First-principles data

hydroxylated hexagonal La2O3(0001) (10.0 OH/nm²), Cl atom (bonded to Hf; accepting an H bond from O) of intact adsorbed HfCl4, surface concentration Γ = 0.83 nm⁻² by r2SCAN ΔSCF on r2SCAN+rVV10 geometries (remark: not checked against measurements; one of several forms of this termination; the surface is metastable, as it has a lower form; a bond of the surface opens; a little less sure, as it converged slowly) → core-level Cl 2p3/2 binding-energy shift (relative to Cl bonded to Hf in gaseous HfCl4) -3.85 eV, final-state (screening) part of the Cl 2p3/2 shift (relative to Cl bonded to Hf in gaseous HfCl4) -1.06 eV
baddeleyite-type HfO2, vacancy-vacancy pair (v_O–v_O), at O sites with 4 Hf neighbors (average 2.20 Å) and 4 Hf neighbors (average 2.20 Å), spin moment 1 μB in the -1 charge state and 0 μB in the -2 charge state by DD-r2SCAN (remark: the spin is unsure; a lower electronic state was found) → transition level above valence band (-1/-2) 5.87 eV, transition level below conduction band (-1/-2) 0.71 eV
amorphous In-Ga-Zn oxide (In:Ga:Zn = 1:4:1), O atom (bonded to 3 Ga; 3.43 Å from the defect) at an O vacancy (charge +2; the missing O was bonded to 3 Ga; nearest metals Ga at 2.4 Å, Ga at 2.8 Å, Ga at 2.9 Å, Ga at 3.2 Å and Ga at 3.3 Å) by r²SCAN (remark: such values missed their lab check; a learned potential made the glass; includes a lasting rearrangement of the glass) → quadrupole coupling C_Q of ¹⁷O 5.83 MHz, field-gradient asymmetry η 0.32
gaseous SiCl2(OtBu), name: (tert-butoxo)dichlorosilicon by G0W0@ωB97X-D3(BJ)//ωB97X-D3(BJ) (remark: not checked against measurements) → binding energy of occupied level 13 (counted from the highest, with levels of like energy grouped) 13.6 eV, binding energy of occupied level 14 (counted from the highest, with levels of like energy grouped) 13.8 eV, binding energy of occupied level 15 (counted from the highest, with levels of like energy grouped) 14.0 eV, binding energy of occupied level 16 (counted from the highest, with levels of like energy grouped) 14.2 eV, binding energy of occupied level 17 (counted from the highest, with levels of like energy grouped) 14.7 eV, binding energy of occupied level 18 (counted from the highest, with levels of like energy grouped) 15.7 eV
4H-CSi (space group P6_3mc), Mg-vacancy pair (Mg_Si–v_Si), Si_k–Si_k site pair, M(q = 0) = 0 μ_B, M(q = -1) = 1 μ_B, with the q = 0 state metastable by HSE06 + one-dimensional multiphonon theory (remark: the same atoms are lower as another defect; may be a broken-symmetry spin state; from an extrapolated curve; near or past the s-wave limit, so it only shows fast capture; depends on where the coupling is taken; such values missed their lab check badly, and real capture can be far faster) → direct multiphonon capture cross-section at 300 K (hole capture at charge -1) 1.2e-13 cm², direct multiphonon capture cross-section at 150 K (hole capture at charge -1) 2.1e-13 cm², direct multiphonon capture cross-section at 450 K (hole capture at charge -1) 1e-13 cm², direct multiphonon capture coefficient at 300 K (hole capture at charge -1) 1.1e-06 cm³/s, activation energy of the capture cross-section near 300 K (hole capture at charge -1) -0.02 eV
BCl3/α-cristobalite SiO2(101) with 4.9 OCH3 nm⁻², coverage 0.61 per nm², reacted: split into BCl2 (on O) and CH3Cl (with CH3 from the surface, unbound), 1 B-Cl bond opened by rev-vdW-DF2//r2SCAN+rVV10 (remark: not checked against measurements; other products may be lower) → reactive adsorption energy from the gas (negative if exothermic) -1.09 eV
AlN(10-10) passivated with one OH group on every outermost Al and one H atom on every outermost N, band of the bend of NH bonded to three Al (the lower in wavenumber of 2 such; one mode per cell) at the reacting site after the step O-H* + HfCl4 → O-HfCl3* + HCl, cell covering 0.9 square nanometres by r2SCAN+rVV10 (remark: the product may have lower forms) → harmonic wavenumber 960 cm-1
diamond cubic Si, In-In pair (In_Si–In_Si), spin-polarized, total moment 0 μB at charge state 0 and 1 μB at charge state -1 by HSE06 → transition level above valence band (0/-1) 0.80 eV, transition level below conduction band (0/-1) 0.33 eV
a-InGaZnO4 (6.9 OH/nm²), band of the antisymmetric Si-Cl stretch of Cl bonded to Si (2 modes per cell) at the reacting site after the step O-H* + O-Si(SiCl3)Cl2* → (O)2Si(SiCl3)Cl* + HCl (earlier: Si2Cl6 binds at O-H and loses Cl as HCl; SiCl3 = trichlorosilyl), cell covering 1.2 square nanometres by r2SCAN+rVV10 (remark: such values missed their lab check in r2SCAN+rVV10; one small patch, and a learned potential made the glass; the product may have lower forms) → harmonic wavenumber (intensity-weighted mean) 575 cm-1, harmonic wavenumber with D in place of H 574 cm-1
V2AlC (space group P63/mmc), Sb migration by the vacancy mechanism, on Al's site, paired with a vacancy of Al by RPBE on r2SCAN geometries (remark: the same calculation in r2SCAN missed its lab check; diffusion in real samples may be far faster) → activation energy of diffusion with equilibrium vacancies (against bulk Al) 2.98 eV
hydroxylated SnO2(110) surface of rutile carrying 4.7 terminal plus 4.7 bridging OH per nm², C atom (in C2H6Al; bonded to 3 H and Al; one of 2 alike) of the adsorbed product of the step O-H* + AlMe3 → O-AlMe2* + CH4, surface concentration Γ = 0.78 nm⁻² by HSE06 ΔSCF on r2SCAN+rVV10 geometries (remark: not checked against measurements; the product may have lower forms) → core-level C 1s binding-energy shift (relative to C bonded to 3 H and Al in gaseous AlMe3) -1.39 eV
H2F3⁻ attack on cluster-modeled low-k organosilicate (Si(OSiH3)(CH3)2-OSiH3) in water with Si-O bond rupture, 3 extra explicit H2O, [etchant] = 1 M, associative pathway by ωB97M-V/C-PCM//B3LYP-D4 (remark: this method missed its lab check; a lower path may exist) → Gibbs energy barrier at 25 °C (largest rise from the reactants or any minimum reached first) 84.6 kJ/mol, log10 of the Eyring rate per bond in s⁻¹ (25 °C, 1 mol/L of etchant) -2.0